{"compound": "SmKS₂", "space_group": "R3̄m, No. 166", "method": "DFT (PBEsol)", "theoretical bandgap [eV]": 0.0}
{"compound": "ScB₃N₄", "space_group": "Amm2, No. 38", "system": "Imm2 ordered phase", "method": "hybrid DFT (HSE06)", "mean atomic volume [Å³/atom]": 8}